With HSE06, we obtain for Eu1 F6 Rb3 (R-3m) a theoretical band gap E<sub>g</sub> of 5.3 eV. Calculations on Cu1 Li1 O2 Se2 U2 (P-4m2) with r²SCAN yield an occupation n_3d per Cu atom of 9.8, a centroid of the occupied Cu 3d PDOS (E<sub>VBM</sub> = 0) of -3.45 eV, an occupation n_6d per U atom of 1.5, a centroid of the occupied U 6d PDOS (E<sub>VBM</sub> = 0) of -5.42 eV, an occupation n_5f per U atom of 3.1 and a centroid of the occupied U 5f PDOS (E<sub>VBM</sub> = 0) of -0.44 eV. With r²SCAN, we obtain for CaTeO<sub>4</sub> (calcium tellurate) (P2<sub>1</sub>/c) a conduction-band effective mass at 6° from [10−1] of 0.46 m0, a conduction-band effective mass at 3° from [101] of 0.55 m0 and an electron effective mass along [010] of 0.58 m0. Calculations on C1 In2 O1 Sc6 (Fm-3m) with r²SCAN yield an unscreened Drude plasma energy of 2.88 eV, an energy of the lowest-lying plasmon of 0.61 eV, a threshold photon energy ħω_ib for interband absorption of 0.78 eV, an extent of the optically clear region above the plasmon energy of 0.17 eV, a solar-weighted absorptance of an optically thick sample of 53 % and a light transmittance τ<sub>v</sub> of a 10 nm layer of 24 %. With r²SCAN, we obtain for Ta3Ga2 (P4/mbm) a (ρλ)_max (worst transport axis) of 28.0 ×10⁻¹⁶ Ω m². Calculations on Br2 H3 K5 (C2/m) with r2SCAN+SOC yield a r2SCAN gap with SOC of 3.91 eV. Calculations on ZnH2C4O4 (C2/c) with r²SCAN yield an electron effective mass along [010] of 2.5 m0 and a conduction-band effective mass along a of 4.7 m0. With r2SCAN+U, we obtain for Ba1 O6 W2 (C2/m) a shortest W–O distance of 1.89 Å and a shortest Ba–O distance of 2.71 Å. Calculations on Ge3 In1 Ni4 Y2 (P-4m2) with r²SCAN yield a ⟨V<sub>Bader</sub>⟩(Y) of 15.3 Å³, a ⟨V<sub>Bader</sub>⟩(Ni) of 15.2 Å³, a ⟨V<sub>Bader</sub>⟩(In) of 18.5 Å³ and a ⟨V<sub>Bader</sub>⟩(Ge) of 18.5 Å³. Calculations on Cu1 K2 Nb1 S4 (Fddd) with r2SCAN+SOC yield a hole-band spin splitting of 0.00 meV, a valence-band spin-splitting coefficient α of 0.00 eV Å, a conduction-electron spin splitting of 0.00 meV and a conduction band spin splitting parameter α<sub>c</sub> of 0.00 eV Å. Calculations on Hf1 N4 Na2 Np1 (P2/m) with r²SCAN yield an elastic tensor component C<sub>11</sub> of 339 GPa, an elastic tensor component C<sub>12</sub> of 109 GPa, an elastic tensor component C<sub>13</sub> of 29.2 GPa, an elastic tensor component C<sub>22</sub> of 320 GPa, an elastic tensor component C<sub>23</sub> of 29.3 GPa and an elastic tensor component C<sub>33</sub> of 145 GPa. Calculations on Ag2 Nb3 Se6 Te1 (Amm2) with r²SCAN yield a C<sub>abs</sub>/V of a small sphere in water (400–700 nm) of 10 μm²/μm³ and a C<sub>abs</sub>/V of a small sphere in water (700–1350 nm) of 2.2 μm²/μm³. With r²SCAN, we obtain for antiperovskite Fe<sub>3</sub>CuN a cell volume per atom of 11 A^3/atom. With r2SCAN+rVV10, we obtain for C<sub>5</sub>H<sub>5</sub>BF<sub>3</sub>NO (P-1) a hole effective mass at 3 degrees from the crystallographic a direction of 1.4 m0 and a hole effective mass at 6° from the normal to the ac plane of 9.5 m0. Calculations on Ge1 Pt2 Y1 (Pnma) with r²SCAN yield a Drude plasma energy ħΩ_p of 2.69 eV, a square root of the mean-square Fermi velocity of 3.92 ×10⁵ m/s, a ρ<sub>0</sub> × λ of 29.0 ×10⁻¹⁶ Ω m², an ω<sub>p</sub>,min of 2.12 eV, a maximum plasma frequency of 3.12 eV and a figure of merit ρλ along the optimal transport axis of 22.9 ×10⁻¹⁶ Ω m². Calculations on O4 Pd1 Sm2 (Cmce) with r²SCAN yield a cell volume per atom of 14 A^3/atom.